According to DFT (r2SCAN), RbNbBr3 (P63/mmc) has a volume of 31.1 A^3/atom.
At the DFT (r2SCAN) level, Li2NiF6 (P42/mnm) shows a volume of 9.8 A^3/atom.
According to DFT (r2SCAN), Er3ReSi2 (P63/mcm) has a volume of 23.1 A^3/atom.
At the r2SCANh level, NbTaRb2O6 (R3m, No. 160) shows a volume of 13.4 A^3/atom.